DFT results

Sr6STeSe4 (C2/m); PET-MAD-S 1.6 (machine-learned potential); isotropic shear modulus μ (Hill approximation): 28.64 GPa; VRH Young's modulus: 70.52 GPa; ν (Hill average): 0.231; longitudinal sound speed in the polycrystalline material: 4.302 km/s; aggregate shear-wave velocity VS: 2.544 km/s; Debye characteristic temperature from elastic data: 266.2 K
B3As2Sb (Imm2), -1.2% (010) biaxial strain; r2SCAN; energy relative to the unstrained structure: 4.564 meV/atom; direction-averaged in-plane stress σip (positive for tension): -4.045 GPa